{"compound": "isolated Tc⁰–Cd⁰ atom pair", "system": "spin-polarized (unrestricted), lowest state found", "method": "scalar-relativistic r2SCAN", "N↑ − N↓ at 0.8 Å separation": 3, "N↑ − N↓ at 0.9 Å separation": 3, "N↑ − N↓ at 1 Å separation": 3, "N↑ − N↓ at 1.1 Å separation": 3, "N↑ − N↓ at 1.2 Å separation": 3, "N↑ − N↓ at 1.3 Å separation": 3}
{"compound": "substitutional defect In_Sn in an unsupported 1T-SnSe2 sheet one monolayer thick", "method": "HSE06", "remark": "such values missed their lab check", "(−/+) level relative to the valence band maximum [eV]": 0.64, "(−/+) level's depth below the conduction band minimum [eV]": 0.88, "Fermi-level position of the +1/-1 charge-state transition, with the vacuum level as zero [eV]": -5.94}
{"compound": "wurtzite AlN", "space_group": "P6_3mc", "system": "substitutional Hf impurity at the Al site", "method": "HSE06", "remark": "a lower state may be missing; a charge may not be stable; a further charge may be stable; this method missed its lab check", "minimum stable charge state [e]": -1}
{"compound": "a-InGaZnO4", "system": "O atom (bonded to 1 In and 2 Ga; 3.82 Å from the defect) at interstitial H (charge +1; as a hydroxyl; nearest metals Ga at 2.4 Å, Ga at 2.7 Å, Zn at 2.7 Å, Ga at 2.8 Å and Ga at 3.2 Å)", "method": "r²SCAN", "remark": "such values missed their lab check; a learned potential made the glass; includes a lasting rearrangement of the glass", "oxygen-17 quadrupolar coupling C_Q [MHz]": 5.53, "asymmetry η_Q of the quadrupole coupling tensor": 0.21}
{"compound": "Ir substituting for Ru in amorphous Ru70Ta30", "system": "averaged over sites", "method": "r²SCAN", "remark": "this method missed its lab check; a learned potential made the glass; sites were chosen for an easy hop of the host's atom", "vacancy-mechanism activation energy referenced to Ru self-diffusion, ΔE_m − E_b with E_b positive for attraction [eV]": -0.01}
{"compound": "monoclinic HfO2", "system": "substitutional Zr impurity at the Hf site, charge state 0, defect concentration 1×10²⁰ cm⁻³, orientational average", "method": "r2SCAN + T-matrix and Boltzmann transport", "remark": "this method missed its lab check; the host's anharmonic force constants fit less well than usual", "lattice thermal conductivity κ_L at 300 K for a boundary mean free path of 20 nm [W/mK]": 5.23, "lattice thermal conductivity κ_L at 300 K for a boundary mean free path of 100 nm [W/mK]": 8.15, "lattice thermal conductivity κ_L at 300 K for a boundary mean free path of 1000 nm [W/mK]": 11.3}
{"compound": "aqueous-phase reaction Si(C2H3O2)(OH)3 + H2O → Si(C2H3O2)(OH)4⁻ + H⁺", "system": "ligand, in any protonation state: acetate", "method": "ωB97M-V/C-PCM//B3LYP-D4 with no outer waters and a literature proton hydration energy", "remark": "the same calculation in ωB97M-V/SMD missed its lab check", "dissociation constant (pKa, 25 °C)": 8.8}
{"compound": "Ga,Sc-codoped t-ZrO2 (P42/nmc) with 3.12% Ga and 3.12% Sc on the cation sublattice and 1.56% of O sites vacant for charge compensation", "system": "no applied stress, one SQS realization with cell contents Zr30GaScO63", "method": "HSE06", "remark": "the same calculation in r2SCAN+rVV10 missed its lab check", "mean static relative permittivity at constant strain": 47.3, "ε_min^S (static, smallest principal value)": 19.6, "intermediate principal low-frequency dielectric constant at constant strain, ionic plus electronic": 56.5, "maximum principal static dielectric constant, strain-clamped": 66.0}
{"compound": "the gas-phase dissociation TaCl2(NMe2) → TaCl(NMe2) + Cl", "method": "ωB97M-V//ωB97X-D3(BJ)", "remark": "not checked against measurements; a ground state's spin is unsure; spin-contaminated", "BDE at 0 K [eV]": 4.84}
{"compound": "Rh", "space_group": "Fm-3m", "system": "shear plane (111), shear direction [11-2], remaining stresses zero", "method": "r²SCAN", "remark": "not checked against measurements", "shear strain (engineering) at peak stress [%]": 14}
{"compound": "adsorbed H2 on bare Ir(111)", "system": "undissociated, 0.98 molecules/nm²", "method": "r2SCAN+rVV10", "remark": "at best metastable, as a reacted form is lower in r2SCAN+rVV10", "E_def,surf [eV]": 0.00, "adsorbate contribution to the deformation energy [eV]": 0.00, "interaction energy between the deformed adsorbate and the deformed surface [eV]": -0.06, "nonlocal correlation contribution to the adsorption energy (dispersion) [eV]": -0.04, "ΔZPE of adsorption [eV]": 0.02, "highest normal-mode wavenumber of the adsorbate in the harmonic approximation [cm-1]": 4341}
{"compound": "the reaction MoF5* + B* → MoF4* + BF* on Mo(110) precovered with 23.2 B per nm²", "system": "1.12 nm² cell", "method": "optB88-vdW//rev-vdW-DF2", "remark": "this method puts whole depositions too far uphill; a ligand has nearly left the adsorbed molecule; an adsorbed state may be short-lived", "energy of reaction with all species adsorbed separately [eV]": -1.23}
{"compound": "amorphous In-Ga-Zn oxide (In:Ga:Zn = 5:1:3)", "system": "Zn atom (bonded to 4 O; 2.56 Å from the defect) at interstitial H (charge +1; as a hydroxyl; nearest metals Ga at 2.4 Å, Zn at 2.5 Å, Zn at 2.6 Å, Zn at 3.1 Å and Ga at 3.2 Å)", "method": "LAK on r2SCAN geometries", "remark": "such values missed their lab check; a learned potential made the glass; includes a lasting rearrangement of the glass", "⁶⁷Zn quadrupole coupling constant (C_Q) [MHz]": 19.8}
{"compound": "α-quartz SiO2", "system": "substitutional Re impurity at the Si site, charge -1, spin 2, about C2 symmetry, nucleus: O with 1 Si at 1.58 Å and 1 Re at 1.97 Å, 1.97 Å from the atom with the most spin, mean of 2 alike", "method": "PBEsol on HSE06 geometries", "remark": "the ground state is unsure", "¹⁷O isotropic hyperfine coupling constant [MHz]": -4.14, "axial component of the ¹⁷O hyperfine tensor, (A∥ − A_iso)/2 [MHz]": 2.61, "quadrupolar coupling constant χ of oxygen-17 [MHz]": -3.55, "local spin population from Voronoi analysis [electrons]": 0.200}
{"compound": "α-Ga2O3", "space_group": "R-3c", "system": "substitutional Zr impurity at the Ga site", "method": "r²SCAN", "zirconium Bader net charge at a total defect charge of +1 [e]": 2.68}
{"compound": "substitutional chlorine impurity (Cl_O) in an amorphous oxide of Ga and Zn in the atomic ratio 1:1", "system": "n-type limit (E_F at the CBM), chemical potentials set by ½Cl2 and ½O2, original first shell of the O site: Ga at 1.79 Å, Zn at 1.90 and 1.95 Å", "method": "HSE06", "remark": "a learned potential made the glass; not checked against measurements; one site in one model", "E_f (q = +1) [eV]": 2.35}
{"compound": "perovskite BaTiO3 with 2 Sn for Ti in 8 formula units", "system": "one quasi-random cell, stress-free, space group Cm, pseudocubic axes a ≤ b ≤ c", "method": "PBEsol on r2SCAN+rVV10 geometries", "remark": "not checked against measurements", "mean Born effective charge Z*_aa of Ti [e]": 6.02, "mean Ti BEC along b [e]": 6.02, "mean Z*_cc(Ti) [e]": 5.59, "mean Born effective charge Z*_aa of O [e]": -2.86, "mean O BEC along b [e]": -2.86, "mean Z*_cc(O) [e]": -2.72}
{"compound": "rutile-type TiO2 with 4 Sc and 4 Sb substituted on the Ti sublattice per 8-formula-unit cell", "system": "lowest arrangement found, stress-free, space group Cmmm, the ideal rutile cell's axes a ≤ b, single domain at 0 K and fixed strain", "method": "r2SCAN+rVV10 with PBEsol's Born charges and ε∞", "remark": "this method missed its lab check; undoped rutile TiO2 comes out much too soft", "lowest eigenvalue of ε(0)": 12.9, "intermediate principal static relative permittivity": 14.1, "largest principal zero-frequency dielectric constant": 14.6}
{"compound": "wurtzite-structure AlN with 4.17% of its cation sites occupied by B", "system": "(0001) film, biaxial strain ε = -3%, one Al46B2N48 quasirandom cell, no domain walls", "method": "r2SCAN+rVV10", "remark": "not checked against measurements", "stiffness matrix element C11 [GPa]": 479, "stiffness matrix element C12 [GPa]": 191, "stiffness matrix element C13 [GPa]": 115, "stiffness matrix element C33 [GPa]": 480, "stiffness matrix element C44 [GPa]": 112}
{"compound": "a free-standing (110) film of 5 cation layers cut from rutile (P42/mnm) SnO2", "system": "bare", "method": "r2SCAN+rVV10", "remark": "this method missed its lab check", "relative change in interlayer spacing from the bulk value for cation layers 1 and 2 (layer 1 at the surface, mean of the two faces) [%]": 1.3, "relative change in interlayer spacing from the bulk value for cation layers 2 and 3 (layer 1 at the surface, mean of the two faces) [%]": 0.0}
{"compound": "amorphous In-Ga-Zn-O (In:Ga:Zn = 10:1:1)", "system": "O atom (bonded to 3 In at 2.06 to 2.09 Å), melt-quench model no. 3, without defects", "method": "r2SCAN with semicore states", "remark": "such values missed their lab check; a learned potential made the glass", "oxygen-17 quadrupolar coupling C_Q [MHz]": 4.73}
{"compound": "aqueous-phase scission of the germanium–silicon bond in Ge(SiH3)(OH)2-SiH3 (a molecular model for SiGe) by the NH2O⁻ ion", "system": "1 M etchant, 3 more waters treated explicitly, associative channel", "method": "ωB97M-V/SMD//B3LYP-D4", "remark": "this method missed its lab check; ωB97M-V's barriers for Ge and SiGe are far above those from measured etch rates", "activation free energy at 25 °C (largest rise from the reactants or any earlier minimum) [kJ mol⁻¹]": 75.6, "per-bond log10 TST rate (rate in s⁻¹) for 1 M etchant at T = 25 °C": -0.4, "common logarithm of the per-bond second-order rate constant k_2 in L mol⁻¹ s⁻¹ (Eyring theory, 25 °C, infinite dilution)": 0.2}
{"compound": "4H-SiC(0001), with one H on each top Si atom", "system": "etch step (*C)3SiH + HF(g) + H2O(g) → (*C)3SiF + H2(g) + H2O(g) (HF replacing H, with H2O as the proton's relay), 0.98 nm² cell", "method": "rev-vdW-DF2//r2SCAN+rVV10", "remark": "r2SCAN+rVV10 missed its lab check on barriers; on the hexagonally stacked one of this polytype's two terraces", "barrier height ΔE‡ above the adsorbed pre-reaction complex [eV]": 1.38, "ΔE‡ measured from the separated reactants [eV]": 0.77, "transition-state energy relative to the adsorbed products [eV]": 2.28}
{"compound": "YAuSi", "space_group": "P6_3/mmc", "system": "r2SCAN-relaxed structure", "method": "HSE06 + Boltzmann transport with a constant relaxation time", "remark": "the same calculation in r2SCAN missed its lab check on Hall coefficients for a constant mean free path; the mean Hall coefficient's sign depends on the scattering that is assumed", "ordinary R_H at 295 K (H ∥ a, low-field limit, negative if electron-like) [×10⁻¹⁰ m³/C]": 2.69, "initial slope dρ_H/dB of the ordinary Hall resistivity at 295 K for B ∥ c (negative if electron-like) [×10⁻¹⁰ m³/C]": 21.8, "direction-averaged initial slope dρ_H/dB of the ordinary Hall resistivity at 295 K (negative if electron-like) [×10⁻¹⁰ m³/C]": 9.05}